| formula | theory | remark | ΔE$_{diss}$(0 K) [eV] |
|---|---|---|---|
| splitting of a free SiFBr$_2$ molecule into neutral SiFBr and Br fragments | ωB97M-V//ωB97X-D3(BJ) | not checked against measurements | 1.87 |